Calculated properties

- lanthanum scandium germanide (La2ScGe2) [P4/mbm]: r²SCAN universal anisotropy index 0.49
- CdSnGeAsP [P1]: r²SCAN rms displacement along one axis at 0 K (Cd) 0.050 Å, rms displacement along one axis at 0 K (Sn) 0.040 Å, rms displacement along one axis at 0 K (Ge) 0.044 Å, rms displacement along one axis at 0 K (As) 0.043 Å, rms displacement along one axis at 0 K (P) 0.051 Å
- LiSi2B [P42/nmc], p-type carriers: HSE06 with spin–orbit coupling Seebeck coefficient at 300 K (doping 1e+20 per cm³) 49 μV/K
- CsBr2F [P4/mmm]: r2SCAN+rVV10 shifted to the HSE06 gap Abbe number 14
- MnPt2Al8 [Immm]: r²SCAN field gradient's asymmetry (Mn) 0.48, field gradient Vzz (Pt) 8.74 ×10²¹ V/m², field gradient's asymmetry (Pt) 0.64
- B-Ta2O5, Re-on-Ta substitution: r2SCAN with HSE06 band edges transition level above valence band (+2/+1) 2.58 eV, transition level below conduction band (+2/+1) 2.12 eV, transition level above valence band (+1/0) 2.93 eV, transition level below conduction band (+1/0) 1.76 eV, transition level above valence band (0/-1) 3.14 eV, transition level below conduction band (0/-1) 1.55 eV
- intermetallic HfMn2Pt9 [P4/mmm]: r2SCAN with spin–orbit coupling orbital moments (spins along c, Hf) 0.004 μB, orbital moments (spins along c, Mn) 0.025 μB, orbital moments (spins along a, Hf) 0.009 μB, orbital moments (spins along a, Mn) 0.025 μB
- intermetallic FeAl2 [Cmcm]: r2SCAN with spin–orbit coupling orbital moments (spins along c, Fe) 0.033 μB, orbital moments (spins along b, Fe) 0.033 μB
- Tl on SiGe(001): r²SCAN interface energy 0.73 J/m²
- CdGa4As4Se [R3m], holes: r2SCAN with spin–orbit coupling (remark: The undoped crystal's own electrons and holes change the coefficient by 10 μV/K or more up to 10¹⁸ per cm³ at 900 K, and the second set's often at heavier doping and lower temperature too. Those values hang on the gap, and on giving electrons and holes the same relaxation time. r2SCAN usually makes a gap too narrow. HSE06 gives these bands a gap of 1.04 eV) highest power factor over relaxation time (with a coefficient of at least 100 microvolt per K, 600 K) 16 ×10¹⁰ W/(m K² s)
- Na3Co2PdO6 [C2]: r2SCAN+U mean electron mass 3.20 electron masses
- intermetallic Zr5CuSn3 [P63/mcm], neutral Sn vacancy defect, Sn-rich: r²SCAN (remark: ends as Cu on Sn's site beside a vacancy of Cu) defect formation energy 2.49 eV
- gold tin antimonide (AuSn3Sb2) [Immm]: r2SCAN+rVV10 field gradient Vzz (Au) -13.4 ×10²¹ V/m², field gradient's asymmetry (Au) 0.41, quadrupole coupling size (Au) 178 MHz, highest NQR line (Au) 91.3 MHz
- Cs2SrV3F12 [C2/m]: r2SCAN+U Curie temperature 39 K
- intermetallic CrFe2Pd9 [P4/mmm]: r2SCAN with spin–orbit coupling magnetic anisotropy constant -0.77 MJ/m³, magnetic anisotropy energy -0.28 meV per magnetic atom
- titanium platinum indium antimonide (Ti2Pt2InSb) [I-42d]: HSE06 with spin–orbit coupling undoped Seebeck coefficient (a, 600 K) -46 μV/K, undoped Seebeck coefficient (a, 900 K) -80 μV/K